Computed values

With r2SCAN, we obtain for Fe3B4 in Immm a mean Bader charge (Fe) of 0.58 e and a mean Bader charge (B) of -0.44 e.

With r2SCAN+U, we obtain for Mg3FeAl12Si4O24(BO3)4 in Pm a mean Bader charge (Mg) of 1.77 e, a mean Bader charge (Fe) of 1.49 e, a mean Bader charge (Al) of 2.59 e, a mean Bader charge (Si) of 3.33 e, a mean Bader charge (B) of 2.43 e and a mean Bader charge (O) of -1.69 e.

Calculations on tetragonal IrPd<sub>3</sub>Pt<sub>4</sub> in I4/mmm, No. 139 with r2SCAN yield a mean Bader charge (Ir) of 0.13 e, a mean Bader charge (Pd) of 0.13 e and a mean Bader charge (Pt) of -0.13 e.

Calculations on A15 Nb<sub>3</sub>Os with r2SCAN yield a mean Bader charge (Nb) of 0.73 e and a mean Bader charge (Os) of -2.18 e.

With r2SCAN, we obtain for La2Rh3ZnSb4 in P-4m2 a mean Bader charge (La) of 1.57 e, a mean Bader charge (Rh) of -0.91 e, a mean Bader charge (Zn) of 0.17 e and a mean Bader charge (Sb) of -0.15 e.

Calculations on orthorhombic SrIrIn<sub>2</sub> in Cmcm, No. 63 with r2SCAN yield a mean Bader charge (Sr) of 1.36 e, a mean Bader charge (Ir) of -1.54 e and a mean Bader charge (In) of 0.09 e.

Calculations on HfZn2Al3 in Cmmm with r2SCAN yield a mean Bader charge (Hf) of 0.85 e, a mean Bader charge (Zn) of -0.53 e and a mean Bader charge (Al) of 0.07 e.

With r2SCAN, we obtain for monoclinic Ca<sub>3</sub>Cu<sub>3</sub>Zn in C2/m, No. 12 a mean Bader charge (Ca) of 1.31 e, a mean Bader charge (Cu) of -1.14 e and a mean Bader charge (Zn) of -0.51 e.

With r2SCAN+rVV10, we obtain for cubic Rb<sub>2</sub>PaUS<sub>6</sub> in Fm-3m, No. 225 a mean Bader charge (Rb) of 0.85 e, a mean Bader charge (Pa) of 2.34 e, a mean Bader charge (U) of 2.18 e and a mean Bader charge (S) of -1.04 e.

Calculations on monoclinic Ba<sub>6</sub>CuAg<sub>2</sub> in P2<sub>1</sub>/c, No. 14 with r2SCAN yield a mean Bader charge (Ba) of 0.78 e, a mean Bader charge (Cu) of -1.45 e and a mean Bader charge (Ag) of -1.62 e.

With r2SCAN, we obtain for tetragonal Zr<sub>5</sub>Si<sub>3</sub> in I4/mcm, No. 140 a mean Bader charge (Zr) of 1.10 e and a mean Bader charge (Si) of -1.84 e.

With r2SCAN+rVV10, we obtain for hexagonal Cs<sub>3</sub>K<sub>3</sub>Te<sub>2</sub>Se<sub>4</sub> in P-62m, No. 189 a mean Bader charge (Cs) of 0.76 e, a mean Bader charge (K) of 0.81 e, a mean Bader charge (Te) of -0.77 e and a mean Bader charge (Se) of -0.79 e.

Calculations on hexagonal Sc<sub>4</sub>AlN<sub>2</sub>S in P-6m2, No. 187 with r2SCAN yield a mean Bader charge (Sc) of 1.66 e, a mean Bader charge (Al) of -1.23 e, a mean Bader charge (N) of -1.99 e and a mean Bader charge (S) of -1.41 e.

With r2SCAN, we obtain for orthorhombic CaAcRhZn in Amm2, No. 38 a mean Bader charge (Ca) of 1.32 e, a mean Bader charge (Ac) of 1.33 e, a mean Bader charge (Rh) of -1.71 e and a mean Bader charge (Zn) of -0.94 e.

With r2SCAN, we obtain for Chevrel-phase SmMo<sub>6</sub>S<sub>8</sub> a mean Bader charge (Sm) of 2.00 e, a mean Bader charge (Mo) of 0.98 e and a mean Bader charge (S) of -0.99 e.

With r2SCAN+rVV10, we obtain for monoclinic Na<sub>3</sub>MnTi<sub>2</sub>Te<sub>6</sub> in C2/m, No. 12 a mean Bader charge (Na) of 0.84 e, a mean Bader charge (Mn) of 1.02 e, a mean Bader charge (Ti) of 1.52 e and a mean Bader charge (Te) of -1.10 e.

With r2SCAN, we obtain for monoclinic U<sub>3</sub>NpOs<sub>2</sub> in Cm, No. 8 a mean Bader charge (U) of 0.61 e, a mean Bader charge (Np) of 0.43 e and a mean Bader charge (Os) of -1.13 e.

With r2SCAN, we obtain for orthorhombic TaVGe in Pnma, No. 62 a mean Bader charge (Ta) of 0.84 e, a mean Bader charge (V) of 0.65 e and a mean Bader charge (Ge) of -1.50 e.

Calculations on tetragonal Au<sub>5</sub>Zn<sub>4</sub>Ga in P4/mmm, No. 123 with r2SCAN yield a mean Bader charge (Au) of -0.62 e, a mean Bader charge (Zn) of 0.63 e and a mean Bader charge (Ga) of 0.55 e.

With r2SCAN, we obtain for Hf2As in Pnnm a mean Bader charge (Hf) of 0.91 e and a mean Bader charge (As) of -1.83 e.

With r2SCAN, we obtain for orthorhombic TlMnVSe<sub>3</sub> in Cmcm, No. 63 a mean Bader charge (Tl) of 0.61 e, a mean Bader charge (Mn) of 1.02 e, a mean Bader charge (V) of 1.37 e and a mean Bader charge (Se) of -1.00 e.

Calculations on cubic ZrCoIrSn in F-43m, No. 216 with r2SCAN yield a mean Bader charge (Zr) of 1.62 e, a mean Bader charge (Co) of -0.15 e, a mean Bader charge (Ir) of -1.76 e and a mean Bader charge (Sn) of 0.29 e.

Calculations on BiSnSe in Cm with r2SCAN+rVV10 yield a mean Bader charge (Bi) of 0.11 e, a mean Bader charge (Sn) of 0.73 e and a mean Bader charge (Se) of -0.84 e.

With r2SCAN+rVV10, we obtain for monoclinic AuSn<sub>2</sub>GeTe<sub>4</sub> in P2/m, No. 10 a mean Bader charge (Au) of -0.17 e, a mean Bader charge (Sn) of 0.65 e, a mean Bader charge (Ge) of 0.41 e and a mean Bader charge (Te) of -0.39 e.